Ti4GaC2S (P-6m2)
functional: r²SCAN+rVV10
volume per atom: 13 Å3/atom

Ba2SSe (R-3m), -2.4% uniaxial strain along [0001]
functional: PBEsol
volume per atom: 33 Å3/atom